Calculated properties

harmonic transition-state theory on r2SCAN+rVV10//rev-vdW-DF2 run on reaction Co(iPr-dad)2* → Co(CH3CH(CH3)NCHCNCH(CH3)CH3)(iPr-dad)* + H* on Co/Si-terminated CoSi(100) precovered with 2.6 CH3 per nm², 1.56 nm² cell, iPr-dad: 1,4-diisopropyl-1,4-diazabutadiene (remark: the same calculation in rev-vdW-DF2 missed its lab check on clean surfaces' barriers; the energy of spin polarization is rev-vdW-DF2's; any barrier to entering the layer is left out; the slab's lower magnetic state isn't used; may be too fast, as any rise to the separated fragments isn't counted) finished: log10 of the reactive sticking coefficient at 300 °C, neglecting site blocking by the layer = -1.0
r2SCAN ΔSCF on r2SCAN+rVV10 geometries run on bare NiSi(010), in the setting Pnma, whose b is the shortest axis, surface Ni atom (bonded to 5 Si, and to I and Ti of the adsorbate; level with the adsorbate-free surface's top heavy atom) beside intact adsorbed TiI4, coverage 0.89 per nm² (remark: its lab check passed, but had no case like this; the thin slab distorts; the surface is metastable, as it has a lower form; partly dissociated, with a bond stretched by over 18%; at best metastable, as a reacted form is lower) finished: nickel 2p3/2 core-electron binding energy shift (ΔCEBE) from the same level in the substrate = -1.03 eV, initial-state term of ΔE_B(Ni 2p3/2) relative to the substrate line = -0.83 eV, final-state contribution to the Ni 2p3/2 core-level shift relative to the substrate peak = -0.20 eV
rev-vdW-DF2 run on reaction Rh(MeCp)(chd)* → Rh(cyclo[CH2CHCHCHCHCH])(MeCp)* + H* on Rh(100), chd: 1,3-cyclohexadiene (remark: this method missed its lab check; a lower path, on which other bonds change too, may exist) finished: apparent activation barrier, referenced to the gas-phase reactant = -0.90 eV
r2SCAN+rVV10 run on GeSe₂ in the amorphous state, reaction Ge-Se + HF → Ge-F + H-Se of one molecule with one Ge-Se bond, with the unreacted molecule near a typical 2.37 Å bond between the Ge to be attacked (4 Se neighbors) and the leaving Se (2 Ge neighbors, bond angle 98°) (remark: a learned potential made the glass) finished: d(Ge–Se) between the attacked and leaving atoms = 2.38 angstrom, distance between the attacked Ge and the F of the molecule = 4.62 angstrom, internuclear distance r from the transferred H to the F of the attacking molecule = 0.96 angstrom, distance of the transferred hydrogen atom from the leaving selenium atom = 3.97 angstrom